Simulation summary

mBEEF run on AuPSr in #194, Ni substituting for Au, 1 in 8 finished: theoretical energy gap between occupied and unoccupied states = 0.000 eV
r2SCAN meta-GGA run on Ba2LaO6Ru in #2, Ge substituting for O (site 2 of 3), 1 in 18 (remark: not the ground state) finished: theoretical energy gap between occupied and unoccupied states = 0.000 eV
DFT (PBEsol) run on As3Ba2Cd2 in #12, Zn substituting for Cd (site 2 of 2), 1 in 12 finished: theoretical energy gap between occupied and unoccupied states = 0.049 eV
HSE06 hybrid DFT run on Ba2O2SeTeZn2 in #156, I substituting for Se, 1 in 4 finished: theoretical energy gap between occupied and unoccupied states = 0.000 eV
rev-vdW-DF2 run on chalcopyrite As2GeZn finished: theoretical energy gap between occupied and unoccupied states = 0.096 eV
r²SCAN0 run on CoB2SnO6 in R-3, N substituting for O, 1 in 18 finished: theoretical energy gap between occupied and unoccupied states = 3.978 eV, net spin magnetization integrated over the cell = 10 μ_B, largest single-site spin moment (m_max) = 2.795 μ_B
HSE06 hybrid DFT run on Al2AsP in #29, neutral P vacancy, 32-atom cell finished: theoretical energy gap between occupied and unoccupied states = 0.344 eV, net spin magnetization integrated over the cell = 1 μ_B, largest single-site spin moment (m_max) = 0.123 μ_B
MS-B86bl run on Ga6As5Sb in P3m1 finished: theoretical energy gap between occupied and unoccupied states = 0.000 eV